| Formula | Case | Functional | Remark | Change in electron barrier height on polarisation reversal (pointing away from the electrode minus towards it) [eV] |
|---|---|---|---|---|
| a shorted capacitor of polar (Pca21) Hf0.5Zr0.5O2 (001) between W(110) electrodes | 8 cation planes thick, ordered alloy, bcc W strained to fit the film, single domain, polarization counted from cubic fluorite, with Ge in place of all the outermost cations at its top interface, at the bottom electrode | PBEsol on r2SCAN+rVV10 geometries | the same calculation in r2SCAN+rVV10 missed its lab check; an interface reacted; includes any change in the interface's bonding | -0.52 |
| wurtzite Al₀.₆₇Sc₀.₃₃N(0001) capacitor with short-circuited Pt(111) electrodes | 8 cation planes thick, ordered alloy with zigzag chains of the rarer cation, fcc Pt strained to fit the film, abrupt single-domain model, with Hf in place of all the outermost cations at its top interface, at the bottom electrode | LDA on r2SCAN+rVV10 geometries | the same calculation in r2SCAN+rVV10 missed its lab check; includes any change in the interface's bonding | -0.30 |